SnPbAg2O4 (P-6m2, #187) / r2SCAN meta-GGA / calculated density 7.506 g/cm^3 / mean nearest-neighbor separation 2.170 Å / lattice parameter along the a axis 3.942 Å / c lattice constant 9.955 Å / mean bond length between the Ag site and its 5 nearest neighbours 2.422 Å
He (Im-3m, #229), at 1.5 gigapascals / HSE06+D3 / calculated density 0.660 g/cm^3
NaCl-type HgSe / DFT (PBEsol) / calculated density 10.19 g/cm^3 / mean nearest-neighbor separation 2.835 Å / lattice parameter along the a axis 5.670 Å / mean bond length between the Se site and its 6 nearest neighbours 2.835 Å; vs lab value: HgSe (tiemannite, F-43m): density 8.26 g/cm³ (given as specific gravity of mineral)
Ti3Cu2Ga3 (P-62m) / r2SCAN meta-GGA / calculated density 6.681 g/cm^3 / mean nearest-neighbor separation 2.579 Å / lattice parameter along the a axis 6.735 Å / c lattice constant 3.036 Å / mean bond length between the Cu site and its 11 nearest neighbours 2.660 Å
Ba6Ni5Se15 (R32) / r2SCAN meta-GGA / calculated density 5.667 g/cm^3 / mean nearest-neighbor separation 2.608 Å / lattice parameter along the a axis 12.06 Å / c lattice constant 16.05 Å / Se-site bond distance averaged over the first neighbor shell 2.451 Å
Mo4W4Nb3Ta3 (Amm2, #38), Amm2 site ordering, fraction of unlike pairs = 50% / r2SCAN meta-GGA / calculated density 13.86 g/cm^3 / mean nearest-neighbor separation 2.727 Å / lattice parameter along the a axis 3.201 Å / cell parameter along the b axis 4.590 Å / c lattice constant 31.64 Å
Au3RhKC6N6 (P312, #149) / r2SCAN meta-GGA / calculated density 4.792 g/cm^3 / mean nearest-neighbor separation 1.466 Å / lattice parameter along the a axis 6.751 Å / c lattice constant 7.806 Å / mean bond length between the Rh site and its 6 nearest neighbours 2.088 Å
SnZn4S5 (R-3m, #166) / r2SCAN meta-GGA / calculated density 5.081 g/cm^3 / mean nearest-neighbor separation 2.574 Å / lattice parameter along the a axis 3.666 Å / c lattice constant 45.53 Å / mean bond length between the Zn site and its 6 nearest neighbours 2.555 Å
GaPt (Pm-3m, #221) / r2SCAN meta-GGA / calculated density 14.78 g/cm^3 / mean nearest-neighbor separation 2.684 Å / lattice parameter along the a axis 3.099 Å / mean bond length between the Ga site and its 8 nearest neighbours 2.684 Å
C10ZnMn2O10 (P-1, #2) / r²SCAN+rVV10 / calculated density 2.317 g/cm^3 / mean nearest-neighbor separation 1.259 Å / lattice parameter along the a axis 6.069 Å / cell parameter along the b axis 6.088 Å / c lattice constant 8.992 Å / mean bond length between the Zn site and its 2 nearest neighbours 2.421 Å
MnPt6Co4Fe (Pmm2, #25) / DFT (PBEsol) / calculated density 15.88 g/cm^3 / mean nearest-neighbor separation 2.633 Å / lattice parameter along the a axis 2.679 Å / cell parameter along the b axis 5.352 Å / c lattice constant 11.06 Å / mean bond length between the Mn site and its 12 nearest neighbours 2.672 Å
MnSc2S (Cmcm, #63) / r2SCAN meta-GGA / calculated density 4.146 g/cm^3 / mean nearest-neighbor separation 2.489 Å / lattice parameter along the a axis 3.916 Å / cell parameter along the b axis 20.62 Å / c lattice constant 3.509 Å / mean bond length between the Mn site and its 9 nearest neighbours 2.661 Å
NiMn3S6 (R-3, #148) / r2SCAN meta-GGA (remark: doubtful) / calculated density 4.035 g/cm^3 / mean nearest-neighbor separation 2.373 Å / lattice parameter along the a axis 5.958 Å / c lattice constant 16.70 Å / mean bond length between the Mn site and its 6 nearest neighbours 2.399 Å
Sc3ZnS (Cmcm) / r2SCAN meta-GGA / calculated density 3.851 g/cm^3 / mean nearest-neighbor separation 2.566 Å / lattice parameter along the a axis 3.626 Å / cell parameter along the b axis 11.69 Å / c lattice constant 9.450 Å / mean bond length between the S site and its 6 nearest neighbours 2.512 Å
MgGe6 (Cmcm) / r2SCAN meta-GGA / calculated density 5.000 g/cm^3 / mean nearest-neighbor separation 2.580 Å / lattice parameter along the a axis 3.983 Å / cell parameter along the b axis 11.90 Å / c lattice constant 12.90 Å / mean bond length between the Mg site and its 14 nearest neighbours 3.418 Å
InSb / r2SCAN meta-GGA / calculated density 5.571 g/cm^3 / mean nearest-neighbor separation 2.840 Å / lattice parameter along the a axis 6.558 Å / minimum nearest-neighbour distance for In 2.840 Å; vs lab value: density 5774 kg/m³ (zincblende, 300 K), a = 6.479 Å (sphalerite, 298 K)
VCsSe2 (C2/c, #15), ferromagnetic (010) planes stacked antiferromagnetically / DFT (PBEsol) / calculated density 4.460 g/cm^3 / mean nearest-neighbor separation 2.676 Å
Mo3GeSi5 (I4mm, #107) / r2SCAN meta-GGA / calculated density 6.767 g/cm^3 / mean nearest-neighbor separation 2.592 Å / lattice parameter along the a axis 3.223 Å / c lattice constant 23.66 Å / mean bond length between the Mo site and its 10 nearest neighbours 2.627 Å
Ag5SbSe4 (C2/m, #12) / r2SCAN meta-GGA / calculated density 7.273 g/cm^3 / mean nearest-neighbor separation 2.671 Å / lattice parameter along the a axis 16.85 Å / cell parameter along the b axis 4.054 Å / c lattice constant 6.731 Å / conventional-cell β 104.0 deg
AsSO (I4/mmm) / r2SCAN meta-GGA / calculated density 4.551 g/cm^3 / mean nearest-neighbor separation 2.095 Å / lattice parameter along the a axis 3.597 Å / c lattice constant 13.87 Å / mean bond length between the As site and its 4 nearest neighbours 2.127 Å
CrCa2O4 (I4/mmm, #139) / r2SCAN meta-GGA / calculated density 3.974 g/cm^3 / mean nearest-neighbor separation 2.002 Å / lattice parameter along the a axis 3.692 Å / c lattice constant 12.03 Å / mean bond length between the Cr site and its 6 nearest neighbours 1.887 Å
PtCr2WC (P4/mmm, #123) / r2SCAN meta-GGA / calculated density 12.96 g/cm^3 / mean nearest-neighbor separation 2.148 Å / lattice parameter along the a axis 3.943 Å / c lattice constant 4.077 Å / mean bond length between the C site and its 6 nearest neighbours 1.994 Å
A15 Nb3Sn (Pm-3n), +3% biaxial strain in the (001) plane / r2SCAN meta-GGA / calculated density 8.554 g/cm^3 / mean nearest-neighbor separation 2.696 Å / d_min(Nb–first shell) 2.586 Å / longest Nb–X distance (X = first-shell neighbor) 3.338 Å / out-of-plane strain ε_⊥ for the (001) orientation -2.449 %; vs lab value: unstrained Nb3Sn (Cr3Si type, Pm-3n): density 8.95 g/cm³
Ga3AlNAs3 (P3m1) / r2SCAN meta-GGA / calculated density 4.961 g/cm^3 / mean nearest-neighbor separation 2.264 Å / lattice parameter along the a axis 3.823 Å / c lattice constant 12.56 Å / mean bond length between the N site and its 4 nearest neighbours 2.184 Å
Cu5Mn (Cmmm, #65) / r2SCAN meta-GGA / calculated density 8.579 g/cm^3 / mean nearest-neighbor separation 2.545 Å / lattice parameter along the a axis 3.648 Å / cell parameter along the b axis 10.85 Å / c lattice constant 3.646 Å / mean bond length between the Cu site and its 12 nearest neighbours 2.569 Å
Zn3Np (Pm-3m, #221) / DFT (PBEsol) (remark: not the ground state) / calculated density 9.658 g/cm^3 / mean nearest-neighbor separation 2.975 Å / lattice parameter along the a axis 4.207 Å / mean bond length between the Zn site and its 12 nearest neighbours 2.975 Å
Cu2CoHfSe4 (I-42m) / r2SCAN meta-GGA / calculated density 6.266 g/cm^3 / mean nearest-neighbor separation 2.433 Å / lattice parameter along the a axis 5.690 Å / c lattice constant 11.14 Å / mean bond length between the Hf site and its 4 nearest neighbours 2.532 Å
CS2 (P42/mnm, #136) / HSE06+D3 / calculated density 1.358 g/cm^3 / mean nearest-neighbor separation 1.541 Å / lattice parameter along the a axis 5.448 Å / c lattice constant 6.275 Å / S-site bond distance averaged over the first neighbor shell 1.541 Å; vs lab value: CS2 (phase not stated): density 1.5539 g/cm³ (157.5 K)
NbTaSe (Imma, #74) / r²SCAN+D3(BJ) / calculated density 10.45 g/cm^3 / mean nearest-neighbor separation 2.713 Å / lattice parameter along the a axis 4.771 Å / cell parameter along the b axis 4.773 Å / c lattice constant 19.70 Å
InMnZr2 (P4/mmm, #123) / r2SCAN meta-GGA / calculated density 7.647 g/cm^3 / mean nearest-neighbor separation 2.847 Å / lattice parameter along the a axis 3.252 Å / c lattice constant 7.230 Å / mean bond length between the Zr site and its 13 nearest neighbours 3.041 Å
SnCs2F6 (Fm-3m, #225) / r2SCAN meta-GGA / calculated density 4.298 g/cm^3 / mean nearest-neighbor separation 2.259 Å / lattice parameter along the a axis 9.167 Å / mean bond length between the Sn site and its 6 nearest neighbours 1.974 Å
TiZnCu2S2Se2 (C2, #5) / r2SCAN meta-GGA / calculated density 4.724 g/cm^3 / mean nearest-neighbor separation 2.321 Å